Simulation summary

Iridium at the gallium position in CuAu-I Ga0.5Al0.5As (atomically ordered alloy) was studied in HSE06 hybrid DFT, where its nearest-neighbor Ir-As distance (charge state -1) equals 2.42 Å and its distance of the Ir atom from the lattice site, charge -1 equals 0.01 Å.
Within HSE06 hybrid DFT, iridium at the aluminum position in ordered Ga0.875Al0.125As (space group F-43m) (atomically ordered alloy) is found to have a nearest-neighbor Ir-As distance (charge state +2) of 2.36 Å, a distance of the Ir atom from the lattice site, charge +2 of 0.05 Å, a nearest-neighbor Ir-As distance (charge state +1) of 2.37 Å, a distance of the Ir atom from the lattice site, charge +1 of 0.03 Å, a nearest-neighbor Ir-As distance (charge state 0) of 2.37 Å and a distance of the Ir atom from the lattice site, charge 0 of 0.18 Å.